{"formula": "cubic Co4Ti3Al", "sg": "Im-3m", "xc": "DFT-r2SCAN", "lowest ω_opt(Γ) (< 0 if imaginary) [cm⁻¹]": 177.3}
{"formula": "trigonal KNaCu2Se2", "sg": "P-3m1", "case": "-1% (0001) biaxial strain", "xc": "DFT-HSE06", "cell parameter a [Å]": 4.128, "unit cell dimension c [Å]": 8.983, "ρ_calc [g/cm3]": 4.349, "mean distance to the closest neighbouring atom [Å]": 2.675, "d_min(Na–first shell) [Å]": 3.112, "largest Na–ligand distance in the first coordination shell [Å]": 3.149}